DFT results

With PET-MAD-S 1.6 (machine-learned potential), we obtain for In$_5$N$_4$As (space group Imm2) a volume per atom of 17.5 A^3/atom.
Calculations on PbSnO$_2$ (space group Cmc2$_1$) with rVV10 yield a volume per atom of 18.8 A^3/atom.
Calculations on Ge$_3$Si$_7$ (space group Cm) with r2SCAN yield a volume per atom of 20.9 A^3/atom.
With optB88-vdW, we obtain for GeBi$_3$SbSe$_7$ (space group P3m1) a volume per atom of 28.1 A^3/atom.